Calculated properties

CoPt2Al5 in I4/mmm / MACE-MPA-0 (machine-learned potential) (remark: without LO-TO splitting) / highest phonon wavenumber at q = 0 (without LO–TO splitting) 370 1/cm
MgHg2SeTe2 in Immm, no. 71 / r2SCAN meta-GGA / cell volume per atom 26.5 Å^3/atom
Sc6TeO12 in R-3, no. 148, pressure: 12 GPa / r2SCAN meta-GGA / computed E_gap 4.54 eV
Cs2CdPbO4 in P-1, no. 2 / r2SCAN meta-GGA / energy per atom referenced to the P2/m atomic arrangement -5.453 meV atom⁻¹
ordered TaSi0.5Ge1.5 in C2, no. 5 / DFT-LDA (remark: doubtful: it includes the strain energy of another functional's geometry) / formation energy per atom -0.29 eV atom⁻¹
ordered In0.4Al0.6As0.8Sb0.2 in Imm2, no. 44 / r2SCAN meta-GGA / isotropic aggregate VS 2.763 km/s / θD^el 307.9 K
Ba2Au3 in R-3m, no. 166 / r2SCAN meta-GGA / formation energy per atom -0.80 eV atom⁻¹
Hf2Fe7 in C2/m, no. 12, +1.12% shear deformation between [100] and [010] / r2SCAN meta-GGA / average nearest-neighbor distance ⟨dNN⟩ 2.518 Å / shortest bond length from Fe to its first coordination sphere 2.402 Å / d_max from Fe to its first coordination shell 2.871 Å